PdNi3 (C2/m), (010)-oriented surface, 7.7 Å slab; HSE06 (remark: doubtful: it includes the strain energy of another functional's geometry); surface energy 1.66 J/m2
SrSnP2O8 (C2/m), titanium substitutional on phosphorus (Ti_P), 1 of 6 replaced; HISS; calculated gap between filled and empty levels 3.792 eV; net spin moment of the cell 1 μB; largest spin moment on one atom 0.826 μB